Computed values

1. clean copper (111) surface, tricarbonyl(trimethylenemethane)ruthenium adsorbed on a full inhibitor layer of p-toluidine (bound by toluidine → C7H8N* + ½ H2; 4.0 per nm²), less one molecule per cell,, surface cell area 1.48 nm², p = 10 Pa: transition-state theory on r2SCAN+rVV10 (remark: not checked against measurements; with estimated vibrations) common logarithm of the fraction of sites occupied by the intact molecule at equilibrium at 250 °C, disregarding reactions -8.4
2. TiN(111), with a full layer of O in the places of the next N, and H on one O in three, reaction O-H* + Hf(OtBu)4 → O-Hf(OtBu)3* + tBuOH (Hf(OtBu)4 = tetrakis(tert-butoxo)hafnium), 1.62 nm² cell: r2SCAN+rVV10 (remark: not checked against measurements; the gaseous product is hardly bound there) final-state energy with products adsorbed, relative to reactants at infinite separation -1.67 eV